PET-OMat-S (machine-learned potential) gives an indium dopant on a tin site (InSn) in zeta-Cu10Sn3 in P63/m (1 in 6) a substitution energy of -0.03 eV.

PBEsol gives a cobalt dopant on a silver site (CoAg) in silver indium diselenide (AgInSe2) in R-3m (1 in 7) a substitution energy of 0.54 eV.

PBEsol predicts that a tungsten dopant on a titanium site (WTi) in epsilon-dititanium nitride (1 in 16) has a substitution energy of 1.43 eV.

HSE06 predicts that Au substituting for Mo in MoB in C2/c (1 in 14) has a substitution energy of 3.92 eV.